Calculated properties

crystal; space group; system; functional; remark; result
a-Al2O3 (7.2 OH/nm²); -; "reaction [C2H5O]* + Ru(tmm)(CO)3 → [C2H5O]Ru(tmm)(CO)2* + CO (Ru(tmm)(CO)3 = tricarbonyl(trimethylenemethane)ruthenium) at a full inhibitor layer of ethanol (bound by EtOH + OH* → C2H5O* + H2O; 5.4 per nm²), 1.11 nm² cell, gas at 10 Pa"; transition-state theory on r2SCAN+rVV10; "not checked against measurements; one patch of a glass that a learned potential made; the slab has a lower form; with estimated vibrations"; "Arrhenius activation energy for reaction from the adsorbed state (250 °C) 2.07 eV; log10(ν / s⁻¹) of the reaction out of the adsorbed state at 250 °C 12.0; base-10 logarithm of the unimolecular rate constant from the adsorbed state in s⁻¹ at 250 °C -8.0; log10(k_−1/s⁻¹) for the reverse step at 250 °C 11.3; log10 of the reaction probability at 250 °C -21.1"
bare TiN(100); -; O atom (bonded to C, and to Ti of the surface) of intact adsorbed CF3COOH, coverage 0.86 per nm²; RPBE ΔSCF on r2SCAN+rVV10 geometries; "its lab check passed, but had no case like this; at best metastable, as a reacted form is lower"; O 1s core-level binding energy (CLBE, Fermi-level reference, aligned to one measured peak) 531.55 eV
initially bare bixbyite In2O3(111), after replacing 0.6 O per nm² by S; -; reaction O(surface) + H2S(g) → S(surface) + H2O(g), 1.78 nm² cell; RPBE//r2SCAN+rVV10; not checked against measurements; mean reaction energy between zero coverage and this coverage -1.12 eV
zinc-blende Si0.5Ge0.5; -; vacancy–F complex (V_Si–F_i), an ordered alloy, net spin 1 μB at charge 0 and 2 μB at charge -1; DD-r2SCAN; "the same atoms are lower as another defect; the spin is unsure; such values missed their lab check"; "ΔE_rel at q = 0, initial geometry q = -1 0.10 eV; mean number of phonons emitted (Huang–Rhys factor) on relaxing in charge state 0 from the charge -1 geometry 7.4; effective phonon energy ħΩ in charge state 0, along the 0/-1 configuration coordinate 13 meV; ΔE_rel at q = -1, initial geometry q = 0 0.12 eV; mean number of phonons emitted (Huang–Rhys factor) on relaxing in charge state -1 from the charge 0 geometry 9.1; effective phonon energy ħΩ in charge state -1, along the 0/-1 configuration coordinate 13 meV"
Ru; P6_3/mmc; in tension along [0001], other stresses relaxed; DFT-r2SCAN; past the first instability in r2SCAN; strain energy at 22.5% tensile strain 712.6 meV/atom
gas-phase reaction SiMe3(NMe2) + NH3 → SiMe2(NH2)(NMe2) + CH4; -; -; transition-state theory on r2SCAN-D4//PBE0-D3(BJ); "not checked against measurements; the barrier from the reactants' complex may be much higher"; "log10(k′/s⁻¹), with k′ the pseudo-first-order rate constant at 100 Pa co-reactant and 200 °C -20.2; log10(k′/s⁻¹), with k′ the pseudo-first-order rate constant at 100 Pa co-reactant and 300 °C -16.3; log10(k′/s⁻¹), with k′ the pseudo-first-order rate constant at 100 Pa co-reactant and 400 °C -13.6"
C (interstitial) at a grain boundary in NiAl (CsCl prototype, asymmetric Σ75, (3 -4 0)/(2 -11 10), 52.2°); -; site ranked 14 of 108 from the most stable by a learned potential, 0.81 solute atoms per nm²; DFT-PBEsol; "not checked against measurements; may depend on the cell's size"; energy change on segregation from the most stable site in bulk NiAl (negative for binding) -1.54 eV
ordered InAs0.25P0.75; P-43m; Cr interstitial, an ordered alloy; DD-RSH-CAM; "a lower state may be missing; a charge may not be stable; a further charge may be stable; this method missed its lab check"; most positive stable charge state 2 e
4H-SiC; -; As–vacancy pair moving on the Si sublattice, path: the lowest for long-range travel within one plane, charge -2; DFT-r2SCAN; "a rival form or path lies close; not checked against measurements"; migration volume ΔVm = ∂Em/∂P -1.7 Å³
isolated Cu adatom on Ta(110) with 25% Au in the top layer; -; -; transition-state theory on r2SCAN+rVV10; "not checked against measurements; the added element's arrangement is assumed; the prefactor is assumed, and may be tenfold off"; "atomic exchange rate per path, adatom with surface atom, at 25 °C 0.00025 s⁻¹; atomic exchange rate per path, adatom with surface atom, at 100 °C 0.40 s⁻¹; atomic exchange rate per path, adatom with surface atom, at 250 °C 1900 s⁻¹; atomic exchange rate per path, adatom with surface atom, at 400 °C 200000 s⁻¹"
alpha-quartz SiO2; P3221; interstitial F next to interstitial H, in its lowest form at each charge; DFT-HSE06; not checked against measurements; "Ω_rel at q = 0 31.6 Å³; dE_f/dε for biaxial strain in the (001) plane, tension positive, q = 0 -123 meV/%; minimum ∂E_form/∂ε over orientations, uniaxial tension along [100] with lateral relaxation, charge state 0 -91 meV/%; maximum ∂E_form/∂ε over orientations, uniaxial tension along [100] with lateral relaxation, charge state 0 -35 meV/%"
gas-phase dissociative electron attachment e⁻ + WOCl4(SMe2) → WCl4(SMe2)⁻ + O; -; -; ωB97M-V//ωB97X-D3(BJ); not checked against measurements; thermodynamic threshold energy at 0 K 3.27 eV
HfO2 in the tetragonal P42/nmc phase with 3.12% anion-site N substitution and compensating vacancies on 1.56% of the O sites; -; clamped to the polar phase's (001) plane at +2% biaxial strain, in its own lowest orientation, Hf32O61N2 cell; DFT (LDA); "the same calculation in r2SCAN+rVV10 missed its lab check; the tetragonal cell is distorted, and is tetragonal only on average"; "mean strain-clamped static permittivity, electronic plus ionic 30.6; strain-clamped static relative permittivity normal to the film, fourfold axis perpendicular to the film normal 33.2; smallest principal static relative permittivity, strain-clamped 20.6; intermediate principal static dielectric constant at constant strain 30.7; maximum principal static dielectric constant, strain-clamped 40.5"
zirconium-doped, cation-deficient Al0.75Sc0.25N, hexagonal BN-like polymorph with planarity enforced, 18.8% dopant and 6.25% compensating vacancies on cation sites; -; stress-free, one quasi-random Al24Sc12Zr9N48 cell; DFT-PBEsol; not checked against measurements; "a lattice parameter 3.497 Å; c-axis lattice constant 4.391 Å"
monoclinic Ga2O3; -; C dopant on an O site, on the O site with 3 Ga neighbours at a mean 1.87 Å, net spin 0 μB at charge +2 and 1 μB at charge +1, in a metastable form at charge +2; DFT-r2SCAN; "one charge is never the lowest (negative U); a lower electronic state was found; the host also self-traps holes; such energies were too low in their lab check"; vertical photoionization energy for hole emission from charge state +2 2.00 eV
interstitial F in amorphous In-Ga oxide (In:Ga = 1:2); -; at a site where it rests at charge -1 as a fluoride ion, with F bonded to Ga at 1.91 Å, Ga at 2.29 Å, Fermi level at the conduction band minimum, against ½F2; DFT-HSE06; "a learned potential made the glass; not checked against measurements; one site in one model"; energy required to form the defect in charge state -1 -3.26 eV
H/Si(100)-(2×1) at 1 ML coverage (one H on each dimerized Si); -; band of the Si-H stretch of SiH bonded to three Si (one mode per cell) at the reacting site before the step Si-H* + HfCl4 → Si-Cl* + HfHCl3, 1.2 nm² cell; rev-vdW-DF2; -; ⟨d⟩ of the stretching bonds 1.505 Å
SrCa2In2Ge; Cmcm; r2SCAN structure, axes a < b < c; r2SCAN + Boltzmann transport with a constant relaxation time; "this method missed its lab check on Hall coefficients for a constant mean free path; so anisotropic that a polycrystal's value can lie far from the mean"; "low-field ordinary Hall constant at 295 K for a field applied along the a direction (positive if hole-like) 18.1 ×10⁻¹⁰ m³/C; ordinary RH at 295 K (H ∥ b, low-field limit, negative if electron-like) -4.32 ×10⁻¹⁰ m³/C; weak-field ordinary Hall constant at 295 K for a c-axis field (positive if hole-like) -11.6 ×10⁻¹⁰ m³/C; direction-averaged ordinary low-field Hall coefficient RH at 295 K (negative for electrons) 0.733 ×10⁻¹⁰ m³/C"
Mo; -; Mg–vacancy pair (Mg_Mo–V_Mo), in the lowest form on its migration path; DFT-r2SCAN; "a rival form or path lies close; the same calculation in PBEsol missed its lab check"; V_rel -4.1 Å³
O vacancy with added Cl near the amorphous Al2O3/amorphous InGaZnO4 interface; -; 1.5 Å into the amorphous InGaZnO4 from interface 1; HISS; "one site in one model; a nearby site is lower; a lower state of another sort isn't counted; a lower structure may be missing; not checked against measurements"; "energy of reaction for passivation, atoms referenced to Cl2 molecules, Fermi energy at midgap of a-InGaZnO4 (negative = exothermic) -1.24 eV; defect passivation energy using HCl precursor, 1/2 H2 released, mid-gap Fermi level of amorphous InGaZnO4 (negative = energy released) -0.22 eV"
Pca2_1 Hf0.5Zr0.5O2 (111) slab in vacuum (4 cation layers); -; polar axis c, Hf and Zr in alternate planes, with 4 H2O taken up on each face and 1 × (H⁺ taken off on the positive face and H⁺ added on the negative face) per 45 Å² cell; one-shot HSE06 on r2SCAN+rVV10 orbitals and geometries; "not checked against measurements; some molecules are loosely bound and turn easily; sensitive to the arrangement of H; the k-mesh can miss a band edge"; "bulk-based EA of the positively polarized surface 0.90 eV; electron affinity (EA) based on the bulk conduction band edge, on the face with negative polarisation charge 0.29 eV"
HfF4(100) plus one HfF4 unit; -; reaction Hf* + 4 F* + NH3(g) → HfF4(NH3)(g) at the added Hf atom (originally bonded to 6 F), 1.52 nm² cell; r2SCAN+rVV10; not checked against measurements; overall ΔE per removed atom 0.99 eV
gas-phase dissociation AuMe(PMe3)⁺ → Au(PMe3) + CH3⁺; -; -; ωB97M-V//ωB97X-D3(BJ); not checked against measurements; dissociation energy at 0 K 5.30 eV
isolated neutral Cr–Xe diatomic system; -; lowest electronic state found, relative to the separate atoms; scalar-relativistic PBE0; not checked against measurements; "interatomic potential at 1.3 Å 54.52 eV; interatomic potential at 1.4 Å 37.20 eV; interatomic potential at 1.5 Å 25.65 eV; interatomic potential at 1.6 Å 17.83 eV; interatomic potential at 1.8 Å 8.798 eV; interatomic potential at 2 Å 4.321 eV"
HfO2 (polar orthorhombic, No. 29) doped with La on 3.12% of cation sites and F on 1.56% of anion sites; -; stress-free, one quasi-random Hf31LaO63F cell; DFT-PBEsol; not checked against measurements; "a lattice parameter 5.242 Å; lattice constant b 5.042 Å; c-axis lattice constant 5.065 Å"
substitutional Cl on the O site in amorphous In-Zn-O (In:Zn = 2:1); -; at an O site originally bonded to In at 2.07 Å, In at 2.15 Å, In at 2.23 Å, In at 2.52 Å, Fermi level at the conduction band minimum, against ½Cl2 and ½O2; DFT-r2SCAN; "a learned potential made the glass; not checked against measurements; one site in one model; in a larger cell the conduction band may take its electrons; the ion has left its site, so it's more like an interstitial near a neutral vacancy; includes a lasting rearrangement of the glass"; energy required to form the defect in charge state -1 2.89 eV
InGaZnO4; P2/m; Hg dopant on a Ga site, Ga and Zn ordered in rows, charge 0, spin 1/2, about Cs symmetry, nucleus: In with 6 O at 2.15 to 2.22 Å, 5.67 Å from the atom with the most spin, mean of 2 alike; DFT-HSE06; -; "e²Qq/h of ¹¹⁵In 159 MHz; η_EFG 0.74; Voronoi spin population of the atom -0.001 electrons; s contribution to the site's PAW-sphere spin magnetisation -0.001 electrons; integrated p spin density inside the atomic PAW sphere -0.001 electrons; atomic d spin population ρd (PAW sphere) 0.001 electrons"
Hf0.5Zr0.5O2:La (Pca2₁, 6.25% cation-site substitution, 1.56% of O sites vacant for charge balance); -; clamped to the polar phase's (001) plane at +1% biaxial strain, in its own lowest orientation, one quasi-random Hf15Zr15La2O63 cell; r2SCAN+rVV10; -; "CN_eff(La) 6.5; average bond length of La 2.397 Å; CN_eff(Hf) 6.7; average bond length of Hf 2.135 Å; CN_eff(Zr) 6.5; average bond length of Zr 2.143 Å"
amorphous mixed oxide of indium, gallium and zinc in the atomic proportions 3:1:2; -; Zn atom (bonded to 4 O at 1.87 to 2.05 Å), defect-free, quenched sample 5; HSE06 on r2SCAN geometries; "such values missed their lab check; a learned potential made the glass"; zinc-67 quadrupolar coupling C_Q -29.3 MHz
ZrCoP; Pnma; r2SCAN structure, axes b < a < c; r2SCAN+SOC + Boltzmann transport with a constant mean free path; the same calculation in r2SCAN missed its lab check; "low-field ordinary Hall constant at 295 K for a field applied along the a direction (positive if hole-like) -149 ×10⁻¹⁰ m³/C; ordinary RH at 295 K (H ∥ b, low-field limit, negative if electron-like) 23.7 ×10⁻¹⁰ m³/C; weak-field ordinary Hall constant at 295 K for a c-axis field (positive if hole-like) 102 ×10⁻¹⁰ m³/C; direction-averaged ordinary low-field Hall coefficient RH at 295 K (negative for electrons) -7.77 ×10⁻¹⁰ m³/C"
gaseous AsCl2(NCO); -; name: dichloro(isocyanato)arsine; CCSD(T)//ωB97X-D3(BJ); not checked against measurements; "vertical ionization potential 11.03 eV; adiabatic ionization potential 10.23 eV; vertical electron affinity EA_v 0.06 eV; adiabatic electron affinity Eea 1.82 eV; anion vertical detachment energy 3.80 eV"
Ge(100)-(2×1) surface made up of H–Ge–Ge–OH dimers with all OH groups on one side of the row; -; band of the O-H stretch of OH bonded to Ge and Hf (one mode per cell) at the reacting site after the step O-H* + HfCl4 → O-HfCl3* + HCl, 1.3 nm² cell; rev-vdW-DF2; "not checked against measurements; the product may have lower forms"; IR band intensity per simulation cell (electric field along the surface normal) 22 km/mol